Computed values

1. free-standing (001) slab of antipolar orthorhombic (Pbca) ZrO2 with 6 cation layers, indexed on a 10.1 × 5.3 × 5.1 Å cell, bare, doped with 1 Sr for Zr and 1 O vacancy per 53 Å² cell, dopants in the outermost cation layer: r2SCAN+rVV10 (remark: this method missed its lab check; the doped film is only metastable with the dopants in the middle; includes a rearrangement of a face with the dopants in the middle) segregation energy relative to the film centre, negative if favourable -2.166 eV per Sr
2. dissociation of adsorbed Al(CH2CHCH2)(CH3)2 into adsorbed Al(CH3)2 and CH2CHCH2 on the Al-terminated NiAl(100) surface: harmonic transition-state theory on rev-vdW-DF2 (remark: this method missed its lab check on barriers; no saddle was found on the path; further bonds break past the saddle) lg(k_fwd/s⁻¹) at 200 °C 12.1, lg(k_fwd/s⁻¹) at 300 °C 12.5, lg(k_fwd/s⁻¹) at 400 °C 12.8, log10 of the reverse rate coefficient in s⁻¹ per surface site at 300 °C, for unit coverages of the reacting species 6.7, log10 γ at 300 °C, γ = reaction probability per gas-surface collision 0.0
3. O_i near the SiO2/4H-SiC interface on the polar c-plane faces, 0.4 Å into the amorphous SiO2 from interface 2, the C face, (000-1), of 4H-SiC against SiO2, bonded to 1 C + 1 Si at charge +1, bonded to 3 Si at charge -2: r²SCAN (remark: one site in one model; the same calculation in HSE06 missed its lab check) effective Hubbard correlation energy U of the defect at charge 0 4.45 eV, effective Hubbard correlation energy U of the defect at charge -1 -0.74 eV
4. amorphous In-Ga mixed oxide with a molar In-to-Ga ratio of 1:1, O atom (of those within 4 Å) whose 1s level changes most at an O vacancy (charge +2): r2SCAN with half a core hole (remark: such values missed their lab check; a learned potential made the glass; some sites aren't minima in HSE06; some sites include a lasting rearrangement of the glass) average defect-induced shift in the spectral centroid of the O K edge, same atom with and without the defect, for the 3 absorbing sites bonded to 3 In -0.15 eV, 9-site average of the K-edge NEXAFS centroid shift for O bonded to 3 In and 1 Ga, with respect to the same atom in the defect-free cell -0.16 eV, average defect-induced shift in the spectral centroid of the O K edge, same atom with and without the defect, for the 3 absorbing sites bonded to 4 In -0.14 eV, 9-site average of the K-edge NEXAFS centroid shift for O bonded to 1 In and 2 Ga, with respect to the same atom in the defect-free cell 0.06 eV